compound & symmetry & method & CBM effective mass [m_e] \\
\hline
MoO₈Ta₂ & Cmm2 & PBEsol & 0.64 \\